Relaxed structures from a DFT study of a Ge vacancy near the interface of pseudomorphic Ge on Si(001)

They can include metastable forms and reference structures, such as a clean host or a free molecule. Learned potentials proposed many of the starting structures, and made any amorphous part.

A periodic cell (Ge119Si120, charge -3, net moment 1 μB), relaxed in r2SCAN:
239
Lattice="12.174 0 0 0 12.174 0 0 0 33.8162" pbc="T T T"
Ge 7.912 0.61 0.719
Ge 11.563 1.827 0.718
Ge 3.042 3.042 0.718
Ge 6.693 4.261 0.719
Ge 10.346 5.478 0.717
Ge 1.825 6.695 0.717
Ge 5.477 7.913 0.717
Ge 9.128 9.132 0.717
Ge 0.608 10.348 0.717
Ge 4.26 11.566 0.719
Ge 12.173 0 2.183
Ge 3.651 1.217 2.188
Ge 7.302 2.435 2.187
Ge 10.954 3.652 2.185
Ge 2.433 4.868 2.184
Ge 6.084 6.087 2.185
Ge 9.736 7.305 2.182
Ge 1.217 8.522 2.183
Ge 4.869 9.739 2.185
Ge 8.521 10.958 2.185
Ge 1.824 0.608 3.645
Ge 5.477 1.826 3.648
Ge 9.128 3.046 3.645
Ge 0.607 4.26 3.643
Ge 4.258 5.476 3.643
Ge 7.911 6.696 3.643
Ge 11.563 7.914 3.638
Ge 3.043 9.131 3.643
Ge 6.695 10.351 3.644
Ge 10.348 11.567 3.643
Ge 6.085 -0.001 5.109
Ge 9.736 1.218 5.105
Ge 1.217 2.435 5.106
Ge 4.869 3.653 5.108
Ge 8.521 4.872 5.107
Ge 12.17 6.09 5.1
Ge 3.648 7.302 5.103
Ge 7.305 8.524 5.102
Ge 10.958 9.737 5.101
Ge 2.433 10.955 5.106
Ge 7.914 0.608 6.569
Ge 11.564 1.826 6.564
Ge 3.042 3.044 6.569
Ge 6.697 4.259 6.57
Ge 10.349 5.482 6.567
Ge 1.818 6.7 6.563
Ge 5.477 7.913 6.558
Ge 9.135 9.126 6.563
Ge 0.607 10.344 6.567
Ge 4.256 11.567 6.57
Ge 3.653 1.221 8.034
Ge 7.301 2.431 8.033
Ge 10.963 3.655 8.026
Ge 2.429 4.878 8.023
Ge 6.09 6.094 8.023
Ge 9.739 7.304 8.036
Ge 1.216 8.522 8.036
Ge 4.865 9.732 8.023
Ge 8.525 10.948 8.024
Ge 12.166 12.17 8.025
Ge 1.815 0.611 9.485
Ge 5.478 1.826 9.502
Ge 9.14 3.042 9.485
Ge 0.614 4.259 9.495
Ge 4.258 5.491 9.475
Ge 7.913 6.687 9.496
Ge 11.564 7.913 9.504
Ge 3.043 9.139 9.497
Ge 6.696 10.335 9.475
Ge 10.343 11.566 9.493
Ge 4.856 3.676 10.938
Ge 6.1 12.149 10.938
Ge 9.728 1.217 10.957
Ge 1.23 2.434 10.96
Ge 8.503 4.85 10.955
Ge 12.171 6.078 10.964
Ge 3.655 7.309 10.955
Ge 7.3 8.516 10.955
Ge 10.958 9.747 10.965
Ge 2.453 10.976 10.955
Ge 7.876 0.687 12.421
Ge 11.565 1.826 12.411
Ge 3.084 2.962 12.425
Ge 6.697 4.185 12.424
Ge 10.328 5.465 12.415
Ge 1.837 6.669 12.421
Ge 5.478 7.912 12.431
Ge 9.118 9.155 12.421
Ge 0.629 10.36 12.415
Ge 4.26 11.641 12.425
Ge 0.108 0.039 13.884
Ge 10.848 3.611 13.884
Ge 2.435 4.807 13.855
Ge 6.059 6.037 13.854
Ge 9.716 7.308 13.865
Ge 1.24 8.517 13.864
Ge 4.898 9.787 13.854
Ge 8.521 11.017 13.855
Ge 4.101 1.358 13.981
Ge 6.86 2.291 13.975
Ge 2.044 0.657 15.267
Ge 8.911 2.995 15.266
Ge 0.57 4.211 15.304
Ge 7.866 6.731 15.317
Ge 11.565 7.912 15.308
Ge 3.091 9.094 15.317
Ge 10.387 11.612 15.303
Ge 4.304 5.261 15.351
Ge 6.652 10.564 15.351
Ge 5.952 0.414 16.685
Ge 5.001 3.24 16.69
Ge 3.691 7.2 16.738
Ge 7.266 8.625 16.739
Ge 9.695 1.245 16.771
Ge 1.26 2.404 16.773
Ge 8.472 4.865 16.768
Ge 12.169 6.065 16.759
Ge 10.961 9.759 16.759
Ge 2.485 10.96 16.768
Si 11.564 1.826 18.143
Si 0.629 10.357 18.15
Si 7.853 0.614 18.159
Si 3.101 3.037 18.161
Si 6.641 4.226 18.161
Si 10.327 5.468 18.15
Si 1.838 6.676 18.153
Si 5.478 7.913 18.157
Si 9.119 9.149 18.154
Si 4.315 11.601 18.161
Si 12.167 0.001 19.511
Si 3.634 1.207 19.538
Si 7.323 2.443 19.538
Si 10.962 3.65 19.512
Si 2.448 4.853 19.511
Si 6.088 6.077 19.505
Si 9.729 7.306 19.5
Si 1.227 8.518 19.5
Si 4.869 9.749 19.505
Si 8.507 10.973 19.511
Si 1.813 0.606 20.891
Si 5.479 1.825 20.878
Si 9.144 3.046 20.891
Si 0.616 4.261 20.873
Si 4.263 5.484 20.877
Si 7.91 6.692 20.872
Si 11.565 7.912 20.859
Si 3.047 9.133 20.872
Si 6.694 10.34 20.877
Si 10.341 11.564 20.872
Si 9.745 1.214 22.244
Si 1.211 2.436 22.245
Si 4.87 3.653 22.238
Si 8.529 4.874 22.243
Si 12.173 6.088 22.231
Si 3.652 7.307 22.239
Si 7.305 8.518 22.239
Si 10.957 9.736 22.231
Si 2.427 10.95 22.242
Si 6.086 12.171 22.238
Si 7.913 0.606 23.599
Si 11.565 1.826 23.609
Si 3.043 3.045 23.599
Si 6.697 4.263 23.598
Si 10.351 5.484 23.603
Si 1.824 6.696 23.597
Si 5.478 7.913 23.601
Si 9.132 9.129 23.597
Si 0.605 10.341 23.603
Si 4.259 11.563 23.598
Si 3.652 1.216 24.959
Si 7.304 2.434 24.959
Si 10.955 3.654 24.964
Si 2.431 4.87 24.959
Si 6.087 6.086 24.962
Si 9.74 7.307 24.965
Si 1.216 8.518 24.965
Si 4.869 9.738 24.961
Si 8.525 10.955 24.96
Si 0.001 12.17 24.964
Si 1.828 0.607 26.324
Si 5.478 1.826 26.322
Si 9.128 3.045 26.324
Si 0.608 4.261 26.326
Si 4.259 5.478 26.322
Si 7.912 6.697 26.325
Si 11.565 7.913 26.328
Si 3.044 9.129 26.324
Si 6.697 10.347 26.322
Si 10.348 11.564 26.326
Si 6.088 -0.001 27.684
Si 9.738 1.218 27.685
Si 1.217 2.433 27.686
Si 4.868 3.652 27.683
Si 8.52 4.87 27.686
Si 12.172 6.086 27.688
Si 3.652 7.303 27.686
Si 7.303 8.522 27.686
Si 10.957 9.739 27.688
Si 2.435 10.955 27.686
Si 7.913 0.609 29.046
Si 11.564 1.826 29.046
Si 3.043 3.043 29.046
Si 6.693 4.261 29.046
Si 10.346 5.477 29.048
Si 1.825 6.696 29.048
Si 5.478 7.913 29.047
Si 9.129 9.13 29.047
Si 0.609 10.349 29.048
Si 4.261 11.565 29.046
Si 12.172 0 30.41
Si 3.652 1.217 30.409
Si 7.303 2.435 30.409
Si 10.955 3.651 30.41
Si 2.434 4.869 30.409
Si 6.085 6.086 30.41
Si 9.737 7.304 30.41
Si 1.217 8.522 30.41
Si 4.869 9.739 30.41
Si 8.52 10.957 30.41
Si 1.825 0.609 31.773
Si 5.477 1.826 31.773
Si 9.128 3.043 31.772
Si 0.608 4.261 31.773
Si 4.259 5.478 31.773
Si 7.912 6.696 31.773
Si 11.564 7.913 31.773
Si 3.043 9.131 31.773
Si 6.694 10.349 31.773
Si 10.347 11.566 31.773
Si 6.086 0 33.129
Si 9.737 1.218 33.129
Si 1.216 2.434 33.129
Si 4.868 3.652 33.129
Si 8.52 4.869 33.129
Si 12.173 6.087 33.128
Si 3.651 7.304 33.129
Si 7.302 8.522 33.128
Si 10.955 9.739 33.129
Si 2.434 10.957 33.129

A periodic cell (Ge119Si120, charge -2), relaxed in r2SCAN:
239
Lattice="12.174 0 0 0 12.174 0 0 0 33.8162" pbc="T T T"
Ge 7.914 0.611 0.72
Ge 11.563 1.827 0.719
Ge 3.042 3.041 0.719
Ge 6.695 4.261 0.718
Ge 10.348 5.478 0.717
Ge 1.825 6.696 0.717
Ge 5.477 7.913 0.719
Ge 9.128 9.133 0.717
Ge 0.608 10.348 0.717
Ge 4.259 11.567 0.718
Ge 12.172 -0.001 2.184
Ge 3.651 1.216 2.188
Ge 7.303 2.436 2.186
Ge 10.957 3.654 2.186
Ge 2.432 4.868 2.183
Ge 6.087 6.087 2.184
Ge 9.737 7.305 2.18
Ge 1.217 8.522 2.182
Ge 4.868 9.74 2.183
Ge 8.523 10.959 2.185
Ge 1.822 0.607 3.644
Ge 5.478 1.826 3.647
Ge 9.13 3.046 3.644
Ge 0.608 4.262 3.647
Ge 4.258 5.475 3.64
Ge 7.914 6.694 3.642
Ge 11.563 7.914 3.637
Ge 3.042 9.132 3.643
Ge 6.695 10.352 3.64
Ge 10.349 11.565 3.647
Ge 6.086 -0.001 5.109
Ge 9.738 1.219 5.106
Ge 1.217 2.433 5.107
Ge 4.869 3.654 5.107
Ge 8.525 4.871 5.109
Ge 12.17 6.093 5.104
Ge 3.649 7.301 5.098
Ge 7.306 8.524 5.097
Ge 10.959 9.734 5.105
Ge 2.43 10.956 5.108
Ge 5.478 7.912 6.548
Ge 7.915 0.607 6.568
Ge 11.565 1.826 6.569
Ge 3.043 3.044 6.567
Ge 6.698 4.259 6.568
Ge 10.35 5.481 6.572
Ge 1.82 6.707 6.563
Ge 9.134 9.119 6.564
Ge 0.606 10.345 6.573
Ge 4.256 11.568 6.568
Ge 3.656 1.223 8.034
Ge 7.3 2.43 8.032
Ge 10.964 3.654 8.034
Ge 2.425 4.88 8.016
Ge 6.092 6.098 8.015
Ge 9.734 7.299 8.043
Ge 1.222 8.527 8.044
Ge 4.863 9.728 8.014
Ge 8.529 10.946 8.018
Ge 12.166 12.173 8.034
Ge 1.821 0.616 9.492
Ge 5.479 1.826 9.504
Ge 9.134 3.037 9.492
Ge 0.617 4.263 9.499
Ge 4.252 5.508 9.457
Ge 7.905 6.677 9.505
Ge 11.564 7.913 9.502
Ge 3.051 9.149 9.505
Ge 6.701 10.317 9.457
Ge 10.34 11.562 9.499
Ge 4.847 3.696 10.914
Ge 6.11 12.13 10.914
Ge 9.729 1.215 10.964
Ge 1.228 2.437 10.966
Ge 8.485 4.834 10.971
Ge 12.158 6.077 10.965
Ge 3.651 7.312 10.955
Ge 7.304 8.513 10.955
Ge 10.972 9.748 10.966
Ge 2.47 10.992 10.971
Ge 7.878 0.631 12.419
Ge 11.565 1.826 12.421
Ge 3.079 3.021 12.42
Ge 6.653 4.184 12.442
Ge 10.313 5.456 12.421
Ge 1.821 6.685 12.418
Ge 5.478 7.912 12.429
Ge 9.134 9.142 12.418
Ge 0.642 10.37 12.421
Ge 4.304 11.639 12.441
Ge 0.167 0.063 13.886
Ge 4.144 1.418 13.933
Ge 6.81 2.23 13.934
Ge 10.788 3.589 13.887
Ge 2.401 4.842 13.87
Ge 6.024 6.042 13.871
Ge 9.713 7.297 13.87
Ge 1.243 8.529 13.871
Ge 4.933 9.783 13.87
Ge 8.555 10.985 13.869
Ge 2.112 0.704 15.3
Ge 8.842 2.949 15.301
Ge 0.525 4.213 15.307
Ge 7.864 6.693 15.318
Ge 11.565 7.913 15.309
Ge 3.092 9.134 15.318
Ge 10.431 11.613 15.306
Ge 4.255 5.324 15.389
Ge 6.701 10.502 15.389
Ge 6.005 0.389 16.61
Ge 4.947 3.267 16.619
Ge 3.668 7.258 16.746
Ge 7.287 8.568 16.747
Ge 9.688 1.214 16.783
Ge 1.268 2.439 16.784
Ge 8.437 4.839 16.78
Ge 12.152 6.069 16.765
Ge 10.977 9.757 16.765
Ge 2.518 10.989 16.78
Si 11.565 1.827 18.137
Si 6.583 4.213 18.144
Si 10.311 5.456 18.149
Si 0.644 10.372 18.148
Si 4.373 11.617 18.142
Si 7.841 0.572 18.162
Si 3.112 3.083 18.166
Si 1.827 6.69 18.158
Si 5.477 7.913 18.167
Si 9.129 9.138 18.158
Si 12.17 0.007 19.511
Si 3.651 1.222 19.511
Si 7.305 2.432 19.511
Si 10.96 3.647 19.512
Si 2.435 4.869 19.525
Si 6.08 6.067 19.505
Si 9.729 7.298 19.504
Si 1.227 8.53 19.504
Si 4.876 9.761 19.504
Si 8.518 10.96 19.522
Si 1.828 0.613 20.872
Si 5.478 1.827 20.875
Si 9.127 3.041 20.872
Si 0.607 4.268 20.878
Si 4.257 5.489 20.884
Si 7.901 6.691 20.871
Si 11.565 7.914 20.862
Si 3.054 9.137 20.869
Si 6.698 10.338 20.884
Si 10.347 11.561 20.876
Si 6.088 0 22.236
Si 9.74 1.217 22.236
Si 1.215 2.437 22.236
Si 4.868 3.654 22.237
Si 8.525 4.87 22.235
Si 12.168 6.091 22.238
Si 3.652 7.312 22.242
Si 7.303 8.516 22.243
Si 10.96 9.737 22.236
Si 2.429 10.958 22.235
Si 7.913 0.608 23.598
Si 11.565 1.827 23.598
Si 3.042 3.046 23.598
Si 6.695 4.263 23.596
Si 10.344 5.485 23.602
Si 1.824 6.698 23.599
Si 5.477 7.914 23.605
Si 9.131 9.13 23.599
Si 0.61 10.343 23.601
Si 4.26 11.565 23.595
Si -0.001 -0.001 24.959
Si 3.652 1.217 24.958
Si 7.303 2.436 24.958
Si 10.956 3.655 24.959
Si 2.43 4.87 24.959
Si 6.087 6.086 24.962
Si 9.736 7.307 24.966
Si 1.217 8.521 24.965
Si 4.868 9.742 24.962
Si 8.524 10.958 24.96
Si 1.826 0.608 26.321
Si 5.477 1.827 26.321
Si 9.129 3.046 26.32
Si 0.607 4.262 26.324
Si 4.258 5.478 26.321
Si 7.91 6.698 26.326
Si 11.564 7.914 26.326
Si 3.044 9.13 26.325
Si 6.696 10.349 26.321
Si 10.348 11.566 26.324
Si 6.088 0.001 27.684
Si 9.738 1.22 27.684
Si 1.217 2.434 27.684
Si 4.867 3.652 27.684
Si 8.521 4.87 27.685
Si 12.172 6.087 27.687
Si 3.652 7.304 27.686
Si 7.302 8.524 27.686
Si 10.956 9.74 27.686
Si 2.433 10.957 27.685
Si 7.913 0.61 29.046
Si 11.564 1.827 29.045
Si 3.043 3.043 29.046
Si 6.694 4.261 29.045
Si 10.346 5.478 29.048
Si 1.825 6.696 29.047
Si 5.477 7.914 29.049
Si 9.129 9.132 29.047
Si 0.608 10.349 29.047
Si 4.261 11.566 29.046
Si 12.172 0.001 30.408
Si 3.652 1.218 30.409
Si 7.303 2.436 30.408
Si 10.957 3.652 30.409
Si 2.434 4.869 30.409
Si 6.086 6.087 30.409
Si 9.737 7.305 30.409
Si 1.217 8.522 30.409
Si 4.868 9.74 30.409
Si 8.521 10.958 30.409
Si 1.824 0.609 31.771
Si 5.478 1.827 31.772
Si 9.129 3.044 31.771
Si 0.609 4.261 31.773
Si 4.26 5.478 31.772
Si 7.912 6.696 31.773
Si 11.564 7.914 31.771
Si 3.043 9.131 31.773
Si 6.694 10.35 31.772
Si 10.347 11.567 31.773
Si 6.087 0.001 33.131
Si 9.738 1.22 33.129
Si 1.216 2.434 33.13
Si 4.868 3.652 33.13
Si 8.521 4.869 33.129
Si 0 6.088 33.127
Si 3.652 7.304 33.129
Si 7.302 8.523 33.129
Si 10.955 9.74 33.128
Si 2.433 10.957 33.128

A periodic cell (Ge119Si120, charge -1, net moment 1 μB), relaxed in r2SCAN:
239
Lattice="12.174 0 0 0 12.174 0 0 0 33.8162" pbc="T T T"
Ge 7.913 0.611 0.719
Ge 11.564 1.826 0.718
Ge 3.042 3.042 0.718
Ge 6.694 4.261 0.718
Ge 10.348 5.478 0.716
Ge 1.826 6.695 0.716
Ge 5.478 7.913 0.718
Ge 9.129 9.132 0.716
Ge 0.607 10.349 0.716
Ge 4.261 11.566 0.718
Ge 12.173 0 2.182
Ge 3.652 1.216 2.185
Ge 7.303 2.436 2.184
Ge 10.957 3.653 2.182
Ge 2.433 4.868 2.182
Ge 6.087 6.087 2.182
Ge 9.737 7.304 2.178
Ge 1.218 8.522 2.178
Ge 4.869 9.74 2.182
Ge 8.523 10.959 2.182
Ge 1.825 0.607 3.64
Ge 5.478 1.826 3.643
Ge 9.131 3.046 3.64
Ge 0.607 4.261 3.642
Ge 4.259 5.476 3.638
Ge 7.914 6.694 3.639
Ge 11.565 7.913 3.632
Ge 3.042 9.132 3.639
Ge 6.697 10.351 3.638
Ge 10.348 11.565 3.642
Ge 9.738 1.219 5.101
Ge 1.219 2.434 5.101
Ge 4.87 3.654 5.104
Ge 8.526 4.871 5.104
Ge 12.17 6.093 5.097
Ge 3.648 7.303 5.095
Ge 7.308 8.524 5.095
Ge 10.96 9.734 5.097
Ge 2.43 10.955 5.104
Ge 6.086 12.172 5.104
Ge 5.478 7.913 6.544
Ge 7.914 0.606 6.562
Ge 11.565 1.826 6.56
Ge 3.042 3.046 6.562
Ge 6.7 4.259 6.562
Ge 10.351 5.482 6.566
Ge 1.817 6.708 6.557
Ge 9.139 9.119 6.557
Ge 0.605 10.344 6.566
Ge 4.256 11.567 6.562
Ge 3.655 1.223 8.025
Ge 7.302 2.43 8.024
Ge 10.969 3.654 8.023
Ge 2.425 4.883 8.01
Ge 6.093 6.098 8.008
Ge 9.74 7.301 8.037
Ge 1.217 8.526 8.038
Ge 4.863 9.728 8.008
Ge 8.531 10.944 8.01
Ge 12.162 12.172 8.023
Ge 4.252 5.513 9.45
Ge 6.704 10.313 9.45
Ge 1.817 0.614 9.478
Ge 5.478 1.826 9.493
Ge 9.14 3.039 9.478
Ge 0.618 4.265 9.493
Ge 7.908 6.683 9.493
Ge 11.565 7.913 9.504
Ge 3.048 9.144 9.493
Ge 10.339 11.562 9.493
Ge 4.845 3.697 10.899
Ge 8.502 4.842 10.949
Ge 2.454 10.985 10.95
Ge 6.111 12.129 10.899
Ge 9.731 1.221 10.954
Ge 1.225 2.431 10.954
Ge 12.165 6.076 10.965
Ge 3.651 7.314 10.952
Ge 7.306 8.512 10.952
Ge 10.965 9.75 10.965
Ge 7.874 0.643 12.404
Ge 11.565 1.827 12.417
Ge 3.082 3.01 12.404
Ge 6.661 4.213 12.405
Ge 10.315 5.464 12.417
Ge 1.83 6.675 12.42
Ge 5.478 7.913 12.425
Ge 9.126 9.152 12.42
Ge 0.641 10.363 12.417
Ge 4.296 11.615 12.406
Ge 0.168 0.06 13.878
Ge 4.139 1.379 13.887
Ge 6.817 2.275 13.886
Ge 10.787 3.593 13.878
Ge 2.403 4.816 13.865
Ge 6.035 6.043 13.863
Ge 9.712 7.307 13.868
Ge 1.243 8.52 13.868
Ge 4.921 9.783 13.863
Ge 8.553 11.011 13.865
Ge 2.12 0.684 15.29
Ge 8.835 2.969 15.29
Ge 0.524 4.205 15.306
Ge 7.855 6.731 15.316
Ge 11.565 7.914 15.31
Ge 3.1 9.096 15.316
Ge 10.431 11.623 15.307
Ge 4.28 5.264 15.366
Ge 6.675 10.563 15.366
Ge 5.965 0.404 16.702
Ge 4.988 3.251 16.704
Ge 3.685 7.208 16.75
Ge 9.688 1.233 16.775
Ge 1.267 2.42 16.775
Ge 8.444 4.867 16.773
Ge 12.159 6.067 16.762
Ge 7.27 8.619 16.75
Ge 10.97 9.76 16.762
Ge 2.511 10.96 16.773
Si 11.564 1.827 18.14
Si 10.317 5.461 18.148
Si 0.637 10.366 18.149
Si 7.856 0.605 18.177
Si 3.097 3.048 18.178
Si 6.628 4.228 18.178
Si 1.831 6.678 18.158
Si 5.477 7.914 18.166
Si 9.124 9.149 18.158
Si 4.326 11.599 18.178
Si 12.165 0.003 19.513
Si 3.632 1.211 19.545
Si 7.321 2.443 19.546
Si 10.962 3.65 19.513
Si 2.446 4.863 19.524
Si 6.081 6.081 19.52
Si 9.727 7.303 19.502
Si 1.228 8.524 19.502
Si 4.873 9.747 19.52
Si 8.507 10.964 19.524
Si 1.809 0.608 20.895
Si 5.477 1.827 20.886
Si 9.145 3.045 20.895
Si 0.612 4.263 20.878
Si 4.259 5.489 20.892
Si 7.909 6.693 20.878
Si 11.564 7.914 20.859
Si 3.045 9.134 20.878
Si 6.695 10.338 20.892
Si 10.341 11.564 20.878
Si 9.745 1.215 22.249
Si 1.208 2.438 22.249
Si 4.869 3.655 22.245
Si 8.529 4.875 22.246
Si 12.172 6.092 22.235
Si 3.648 7.312 22.249
Si 7.306 8.516 22.249
Si 10.956 9.735 22.235
Si 2.424 10.953 22.246
Si 6.084 12.173 22.245
Si 7.913 0.607 23.604
Si 11.564 1.827 23.614
Si 3.041 3.046 23.604
Si 6.698 4.264 23.603
Si 10.351 5.487 23.607
Si 1.821 6.699 23.604
Si 5.477 7.914 23.608
Si 9.133 9.129 23.604
Si 0.603 10.341 23.606
Si 4.256 11.564 23.603
Si 3.65 1.218 24.964
Si 7.304 2.436 24.964
Si 10.954 3.656 24.968
Si 2.43 4.871 24.965
Si 6.086 6.087 24.967
Si 9.74 7.308 24.971
Si 1.214 8.52 24.971
Si 4.868 9.741 24.967
Si 8.524 10.956 24.965
Si 0 12.171 24.968
Si 1.826 0.607 26.327
Si 5.477 1.827 26.324
Si 9.128 3.046 26.327
Si 0.607 4.262 26.329
Si 4.258 5.479 26.326
Si 7.912 6.698 26.328
Si 11.564 7.914 26.333
Si 3.042 9.13 26.328
Si 6.696 10.349 26.326
Si 10.347 11.566 26.329
Si 6.087 0.001 27.686
Si 9.738 1.219 27.688
Si 1.216 2.434 27.688
Si 4.867 3.652 27.686
Si 8.519 4.871 27.689
Si 12.172 6.087 27.692
Si 3.651 7.304 27.689
Si 7.303 8.523 27.689
Si 10.956 9.741 27.692
Si 2.435 10.956 27.689
Si 7.912 0.61 29.049
Si 11.564 1.827 29.049
Si 3.042 3.043 29.049
Si 6.693 4.262 29.049
Si 5.477 7.914 29.05
Si 4.261 11.566 29.049
Si 10.346 5.478 29.051
Si 1.826 6.696 29.051
Si 9.129 9.132 29.051
Si 0.608 10.349 29.051
Si -0.001 0.001 30.411
Si 3.652 1.218 30.41
Si 7.303 2.436 30.41
Si 10.956 3.652 30.411
Si 2.434 4.869 30.411
Si 6.086 6.087 30.411
Si 9.737 7.305 30.411
Si 1.217 8.522 30.412
Si 4.869 9.74 30.411
Si 8.52 10.958 30.411
Si 1.825 0.609 31.772
Si 5.477 1.827 31.773
Si 9.129 3.044 31.772
Si 0.608 4.261 31.773
Si 4.26 5.478 31.773
Si 7.912 6.696 31.773
Si 11.564 7.914 31.772
Si 3.043 9.131 31.773
Si 6.694 10.349 31.773
Si 10.346 11.567 31.773
Si 6.087 0.001 33.13
Si 9.738 1.219 33.129
Si 1.217 2.434 33.129
Si 4.868 3.652 33.13
Si 8.52 4.869 33.129
Si 0 6.087 33.128
Si 3.652 7.304 33.129
Si 7.303 8.523 33.129
Si 10.955 9.74 33.128
Si 2.434 10.958 33.129
